Computed values

- acetylacetone (enol) adsorbed on Si(100)-(2×1), with one H on each dimer atom, non-dissociative adsorption, θ = 0.85 nm⁻²: RPBE-D3//r2SCAN+rVV10 (remark: not checked against measurements; at best metastable, as a reacted form is lower in r2SCAN+rVV10) adsorption energy (negative if bound) -0.28 eV
- α-cristobalite SiO2 (101) with silanol number α_OH = 4.9 nm⁻² (single silanols), C atom (in C13H17Hf; bonded to 3 H and Hf) of the adsorbed product of the step O-H* + Hf(MeCp)2Me(OMe) → O-Hf(MeCp)2Me* + MeOH, areal coverage of 0.61 per square nanometer: r2SCAN+rVV10 (remark: the product may have lower forms) minimum bond distance r_min(C–H) 1.09 Å, distance from C to its farthest bonded H neighbor 1.10 Å, r(C-Hf) 2.26 Å, height relative to the topmost heavy atom of the surface before adsorption 1.9 Å
- α-Al2O3 (R-3c), interstitial Ru, net spin 0 μB at charge +2 and 1 μB at charge +1: HSE06 hybrid DFT mass-weighted lattice relaxation ΔQ between the +2 and +1 charge states 1.62 amu^½ Å, maximum atomic displacement between charge states +2 and +1 0.20 Å
- gaseous HfFCl2, name: dichlorofluorohafnium: binary-encounter-Bethe (BEB) theory on Hartree-Fock orbitals with an ωB97M-V threshold (remark: not checked against measurements; Hartree-Fock's electronic state may differ from DFT's) maximum total ionisation cross section by electron impact 10.7 Å², energy of the electron-impact ionisation cross-section maximum 76 eV